Relaxed structures from a DFT study of CH3CHNCH3 adsorbed on Al-terminated NiAl(100)

They can include metastable forms and reference structures, such as a clean host or a free molecule. Learned potentials proposed many of the starting structures, and made any amorphous part.

A slab (Al48C3H7NNi36), relaxed in rev-vdW-DF2 with the first 48 atoms held:
95
Lattice="10.3862 0 0 -3.9947 9.5872 0 0 0 25" pbc="T T F"
Al 1.997 0.4 6
Al 5.992 1.198 6
Al -0.399 1.997 6
Al 3.595 2.796 6
Al 7.59 3.595 6
Al 1.198 4.394 6
Al 5.193 5.193 6
Al -1.198 5.992 6
Al 2.796 6.791 6
Al 6.791 7.59 6
Al 0.399 8.389 6
Al 4.394 9.188 6
Ni 0 0 7.44
Ni 3.995 0.799 7.44
Ni 7.989 1.598 7.44
Ni 1.598 2.397 7.44
Ni 5.593 3.196 7.44
Ni -0.799 3.995 7.44
Ni 3.196 4.794 7.44
Ni 7.19 5.593 7.44
Ni 0.799 6.392 7.44
Ni 4.794 7.19 7.44
Ni -1.598 7.989 7.44
Ni 2.397 8.788 7.44
Al 1.997 0.4 8.881
Al 5.992 1.198 8.881
Al -0.399 1.997 8.881
Al 3.595 2.796 8.881
Al 7.59 3.595 8.881
Al 1.198 4.394 8.881
Al 5.193 5.193 8.881
Al -1.198 5.992 8.881
Al 2.796 6.791 8.881
Al 6.791 7.59 8.881
Al 0.399 8.389 8.881
Al 4.394 9.188 8.881
Ni 0 0 10.321
Ni 3.995 0.799 10.321
Ni 7.989 1.598 10.321
Ni 1.598 2.397 10.321
Ni 5.593 3.196 10.321
Ni -0.799 3.995 10.321
Ni 3.196 4.794 10.321
Ni 7.19 5.593 10.321
Ni 0.799 6.392 10.321
Ni 4.794 7.19 10.321
Ni -1.598 7.989 10.321
Ni 2.397 8.788 10.321
Al -1.236 6.004 11.73
Al 2.026 0.427 11.824
Al 5.975 1.185 11.772
Al -0.369 2.005 11.764
Al 3.59 2.764 11.812
Al 7.591 3.604 11.752
Al 1.204 4.365 11.758
Al 5.16 5.18 11.777
Al 2.811 6.784 11.751
Al 6.807 7.608 11.79
Al 0.387 8.414 11.778
Al 4.408 9.185 11.756
Ni 8.019 1.624 13.139
Ni 0.781 6.364 13.063
Ni 0.011 0.035 13.236
Ni 5.619 3.151 13.222
Ni 7.106 5.573 13.211
Ni 2.409 8.764 13.21
Ni -0.788 3.999 13.255
Ni 3.13 4.784 13.302
Ni 4.792 7.2 13.274
Ni 1.568 2.494 13.38
Ni -1.544 8.074 13.394
Ni 4.073 0.69 13.474
Al -1.281 5.986 14.451
Al 6.106 1.178 14.631
Al -0.448 2.011 14.641
Al 3.644 2.792 14.627
Al 7.592 3.585 14.608
Al 5.171 5.156 14.636
Al 2.822 6.806 14.595
Al 6.775 7.596 14.616
Al 4.404 9.235 14.585
Al 1.971 0.467 14.677
Al 1.133 4.527 14.729
Al 0.528 8.157 14.718
N 1.606 7.066 16.13
C 1.182 5.647 16.488
H -0.951 6.043 16.867
H 2.469 8.789 17.019
H 2.026 5.226 17.073
C 2.067 7.81 17.324
C -0.061 5.605 17.371
H -0.323 4.565 17.62
H 2.866 7.255 17.846
H 1.243 7.986 18.033
H 0.054 6.163 18.317

A slab (Al48C3H7NNi36), relaxed in rev-vdW-DF2 with the first 48 atoms held:
95
Lattice="10.3862 0 0 -3.9947 9.5872 0 0 0 25" pbc="T T F"
Al 1.997 0.4 6
Al 5.992 1.198 6
Al -0.399 1.997 6
Al 3.595 2.796 6
Al 7.59 3.595 6
Al 1.198 4.394 6
Al 5.193 5.193 6
Al -1.198 5.992 6
Al 2.796 6.791 6
Al 6.791 7.59 6
Al 0.399 8.389 6
Al 4.394 9.188 6
Ni 0 0 7.44
Ni 3.995 0.799 7.44
Ni 7.989 1.598 7.44
Ni 1.598 2.397 7.44
Ni 5.593 3.196 7.44
Ni -0.799 3.995 7.44
Ni 3.196 4.794 7.44
Ni 7.19 5.593 7.44
Ni 0.799 6.392 7.44
Ni 4.794 7.19 7.44
Ni -1.598 7.989 7.44
Ni 2.397 8.788 7.44
Al 1.997 0.4 8.881
Al 5.992 1.198 8.881
Al -0.399 1.997 8.881
Al 3.595 2.796 8.881
Al 7.59 3.595 8.881
Al 1.198 4.394 8.881
Al 5.193 5.193 8.881
Al -1.198 5.992 8.881
Al 2.796 6.791 8.881
Al 6.791 7.59 8.881
Al 0.399 8.389 8.881
Al 4.394 9.188 8.881
Ni 0 0 10.321
Ni 3.995 0.799 10.321
Ni 7.989 1.598 10.321
Ni 1.598 2.397 10.321
Ni 5.593 3.196 10.321
Ni -0.799 3.995 10.321
Ni 3.196 4.794 10.321
Ni 7.19 5.593 10.321
Ni 0.799 6.392 10.321
Ni 4.794 7.19 10.321
Ni -1.598 7.989 10.321
Ni 2.397 8.788 10.321
Al -0.372 1.997 11.736
Al 1.999 0.39 11.775
Al 5.979 1.199 11.754
Al 3.612 2.811 11.753
Al 7.588 3.614 11.769
Al 1.162 4.4 11.756
Al 5.205 5.226 11.806
Al -1.234 5.973 11.795
Al 2.798 6.825 11.776
Al 6.79 7.542 11.811
Al 0.411 8.4 11.776
Al 4.41 9.146 11.773
Ni 8.017 1.57 13.058
Ni 1.653 2.423 13.162
Ni 5.604 3.193 13.232
Ni 3.138 4.844 13.156
Ni 0.762 6.385 13.213
Ni -1.563 7.995 13.22
Ni 3.995 0.842 13.287
Ni -0.854 3.983 13.347
Ni 2.428 8.854 13.298
Ni 6.391 9.517 13.289
Ni 4.77 7.246 13.418
Ni 7.185 5.423 13.474
Al -0.296 1.978 14.485
Al 2.005 0.409 14.622
Al 5.954 1.224 14.632
Al 3.566 2.865 14.611
Al 1.202 4.392 14.605
Al 5.094 5.158 14.635
Al 2.73 6.802 14.61
Al 6.843 7.542 14.635
Al 0.411 8.393 14.619
Al 7.6 3.316 14.708
Al -1.185 6.012 14.656
Al 4.39 9.328 14.722
N 7.013 1.931 16.134
C 7.97 0.793 16.479
H 8.908 1.25 16.866
H 5.8 3.421 17.024
C 6.423 2.567 17.333
H 2.459 9.013 17.268
C 3.425 9.456 17.568
H 4.128 8.623 17.726
H 5.782 1.875 17.901
H 7.22 2.938 18
H 7.279 0.366 18.542

A slab (Al48C3H7NNi36), relaxed in rev-vdW-DF2 with the first 48 atoms held:
95
Lattice="10.3862 0 0 -3.9947 9.5872 0 0 0 25" pbc="T T F"
Al 1.997 0.4 6
Al 5.992 1.198 6
Al -0.399 1.997 6
Al 3.595 2.796 6
Al 7.59 3.595 6
Al 1.198 4.394 6
Al 5.193 5.193 6
Al -1.198 5.992 6
Al 2.796 6.791 6
Al 6.791 7.59 6
Al 0.399 8.389 6
Al 4.394 9.188 6
Ni 0 0 7.44
Ni 3.995 0.799 7.44
Ni 7.989 1.598 7.44
Ni 1.598 2.397 7.44
Ni 5.593 3.196 7.44
Ni -0.799 3.995 7.44
Ni 3.196 4.794 7.44
Ni 7.19 5.593 7.44
Ni 0.799 6.392 7.44
Ni 4.794 7.19 7.44
Ni -1.598 7.989 7.44
Ni 2.397 8.788 7.44
Al 1.997 0.4 8.881
Al 5.992 1.198 8.881
Al -0.399 1.997 8.881
Al 3.595 2.796 8.881
Al 7.59 3.595 8.881
Al 1.198 4.394 8.881
Al 5.193 5.193 8.881
Al -1.198 5.992 8.881
Al 2.796 6.791 8.881
Al 6.791 7.59 8.881
Al 0.399 8.389 8.881
Al 4.394 9.188 8.881
Ni 0 0 10.321
Ni 3.995 0.799 10.321
Ni 7.989 1.598 10.321
Ni 1.598 2.397 10.321
Ni 5.593 3.196 10.321
Ni -0.799 3.995 10.321
Ni 3.196 4.794 10.321
Ni 7.19 5.593 10.321
Ni 0.799 6.392 10.321
Ni 4.794 7.19 10.321
Ni -1.598 7.989 10.321
Ni 2.397 8.788 10.321
Al 4.431 9.176 11.73
Al 2.03 0.412 11.777
Al 5.986 1.227 11.758
Al -0.401 1.988 11.752
Al 3.6 2.829 11.812
Al 7.559 3.588 11.764
Al 1.215 4.407 11.772
Al 5.164 5.166 11.824
Al -1.212 5.995 11.755
Al 2.809 6.766 11.778
Al 6.774 7.572 11.79
Al 0.385 8.396 11.75
Ni -0.829 3.969 13.14
Ni 2.415 8.816 13.063
Ni 0.084 0.019 13.212
Ni 1.572 2.441 13.222
Ni 7.18 5.557 13.235
Ni 0.787 6.416 13.209
Ni 4.06 0.808 13.301
Ni 7.978 1.594 13.255
Ni -1.597 7.98 13.274
Ni 5.622 3.099 13.38
Ni 4.74 7.106 13.394
Ni 3.118 4.902 13.474
Al 4.476 9.194 14.45
Al 2.02 0.437 14.637
Al -0.402 2.008 14.608
Al 3.546 2.801 14.627
Al 7.638 3.582 14.641
Al 1.085 4.415 14.63
Al -1.208 5.945 14.584
Al 6.808 7.583 14.616
Al 0.374 8.374 14.594
Al 6.057 1.065 14.729
Al 5.221 5.126 14.677
Al 2.667 7.022 14.718
N 1.589 8.114 16.13
C 2.016 9.531 16.488
H 4.149 9.131 16.859
H 0.724 6.392 17.02
H 5.169 0.367 17.076
C 1.124 7.372 17.324
C 3.262 9.57 17.367
H 7.521 1.022 17.615
H 0.321 7.928 17.84
H 1.945 7.199 18.037
H 3.149 9.012 18.312

A slab (Al48C3H7NNi36), relaxed in rev-vdW-DF2 with the first 48 atoms held:
95
Lattice="10.3862 0 0 -3.9947 9.5872 0 0 0 25" pbc="T T F"
Al 1.997 0.4 6
Al 5.992 1.198 6
Al -0.399 1.997 6
Al 3.595 2.796 6
Al 7.59 3.595 6
Al 1.198 4.394 6
Al 5.193 5.193 6
Al -1.198 5.992 6
Al 2.796 6.791 6
Al 6.791 7.59 6
Al 0.399 8.389 6
Al 4.394 9.188 6
Ni 0 0 7.44
Ni 3.995 0.799 7.44
Ni 7.989 1.598 7.44
Ni 1.598 2.397 7.44
Ni 5.593 3.196 7.44
Ni -0.799 3.995 7.44
Ni 3.196 4.794 7.44
Ni 7.19 5.593 7.44
Ni 0.799 6.392 7.44
Ni 4.794 7.19 7.44
Ni -1.598 7.989 7.44
Ni 2.397 8.788 7.44
Al 1.997 0.4 8.881
Al 5.992 1.198 8.881
Al -0.399 1.997 8.881
Al 3.595 2.796 8.881
Al 7.59 3.595 8.881
Al 1.198 4.394 8.881
Al 5.193 5.193 8.881
Al -1.198 5.992 8.881
Al 2.796 6.791 8.881
Al 6.791 7.59 8.881
Al 0.399 8.389 8.881
Al 4.394 9.188 8.881
Ni 0 0 10.321
Ni 3.995 0.799 10.321
Ni 7.989 1.598 10.321
Ni 1.598 2.397 10.321
Ni 5.593 3.196 10.321
Ni -0.799 3.995 10.321
Ni 3.196 4.794 10.321
Ni 7.19 5.593 10.321
Ni 0.799 6.392 10.321
Ni 4.794 7.19 10.321
Ni -1.598 7.989 10.321
Ni 2.397 8.788 10.321
Al 4.357 9.2 11.73
Al 2.012 0.393 11.751
Al 6.009 1.216 11.79
Al -0.412 2.022 11.778
Al 3.609 2.794 11.756
Al 7.619 3.622 11.825
Al 1.181 4.381 11.772
Al 5.224 5.2 11.765
Al -1.204 5.959 11.812
Al 2.797 6.8 11.752
Al 6.797 7.561 11.758
Al 0.367 8.376 11.778
Ni 3.225 4.819 13.14
Ni 6.373 9.56 13.063
Ni 1.61 2.373 13.21
Ni 5.603 3.231 13.236
Ni 0.825 6.347 13.222
Ni 2.313 8.769 13.212
Ni 3.994 0.808 13.275
Ni 4.805 7.194 13.255
Ni -1.663 7.98 13.301
Ni 8.043 1.683 13.394
Ni 7.16 5.69 13.381
Ni -0.721 3.886 13.474
Al 4.312 9.182 14.451
Al 2.023 0.415 14.594
Al 5.976 1.205 14.616
Al 3.605 2.843 14.585
Al 1.312 4.373 14.631
Al 5.145 5.207 14.641
Al -1.15 5.987 14.628
Al 2.799 6.781 14.608
Al 0.377 8.351 14.637
Al -0.27 1.766 14.718
Al 7.563 3.663 14.677
Al 6.726 7.723 14.73
N 0.809 0.675 16.13
C -3.609 8.844 16.489
H 4.645 9.24 16.87
H 1.672 2.399 17.018
H -2.765 8.422 17.073
C 1.273 1.419 17.323
C 5.535 8.803 17.374
H 5.273 7.763 17.624
H 2.075 0.864 17.842
H 0.451 1.593 18.035
H 5.652 9.361 18.319
